crystal & symmetry & case & method & remark & result \\
\hline
InAsS3 & Pnma & - & r²SCAN+rVV10 & - & mass-specific isochoric heat capacity at 298 K 0.400 J/(g K) \\
MnSnGeO₆ & P4₂nm, #102 & absolute temperature 600 K & r²SCAN+U & - & lattice thermal conductivity along the a axis 9.4 W m⁻¹ K⁻¹; κ_lat (b axis) 9.4 W m⁻¹ K⁻¹; c-axis phonon thermal conductivity kph 12 W m⁻¹ K⁻¹ \\
Rb₂PtTe₂ & Immm, #71 & free holes & r²SCAN with spin–orbit coupling & The undoped crystal's own electrons and holes change the coefficient by 10 μV/K or more up to 10¹⁹ per cm³ at 900 K, and the second set's often at heavier doping and lower temperature too. Those values hang on the gap, and on giving electrons and holes the same relaxation time. r2SCAN usually makes a gap too narrow. HSE06 gives these bands a gap of 1.57 eV & absolute Seebeck coefficient S(T = 300 K) at doping level N = 1e+18 cm⁻³ 716 μV K⁻¹; absolute Seebeck coefficient S(T = 300 K) at doping level N = 1e+19 cm⁻³ 518 μV K⁻¹; absolute Seebeck coefficient S(T = 300 K) at doping level N = 1e+20 cm⁻³ 320 μV K⁻¹; absolute Seebeck coefficient S(T = 300 K) at doping level N = 1e+21 cm⁻³ 127 μV K⁻¹ \\
Sr₂MnSbO₆ & I4/m, #87 & absolute temperature 600 K & r²SCAN+U & - & lattice thermal conductivity 2.4 W m⁻¹ K⁻¹; isotopically pure κph 2.4 W m⁻¹ K⁻¹; lattice thermal conductivity at a grain size of 100 nm 2.1 W m⁻¹ K⁻¹; thermal diffusivity α (lattice only) 0.77 mm²/s; CV per unit volume 3.11 MJ/(m³ K); heat-capacity-weighted phonon–phonon linewidth in per cent of frequency 6.6 \\
Bi₂Cu(SeO₃)₄ & P2₁/c, #14 & - & r2SCAN & without LO-TO splitting & top zone-centre optical mode 825 cm⁻¹ \\
K₂Au₂P₂Se₆ & C2/m, #12 & - & r²SCAN+rVV10 and r²SCAN & - & position of the strongest infrared absorption band 472 cm⁻¹; intensity of the strongest infrared line 574 km/mol; combined IR intensity of all vibrational modes 1446 km/mol; highest polar longitudinal optical phonon frequency 487 cm⁻¹ \\
half-Heusler HfIrBi & - & - & HSE06 with spin–orbit coupling & - & intrinsic σ/τ at room temperature 0.49 ×10¹⁸ per Ω m s; intrinsic σ/τ at 600 K 1.3 ×10¹⁸ per Ω m s; intrinsic σ/τ at 900 K 2.5 ×10¹⁸ per Ω m s \\
Ca₄AsPO & I4mm, #107 & - & r2SCAN & - & largest linear electro-optic coefficient 1.39 pm/V; maximum electro-optic figure of merit n³r 25.0 pm/V; maximum electro-optic figure of merit n³r/ε (ε along the field) 1.18 pm/V \\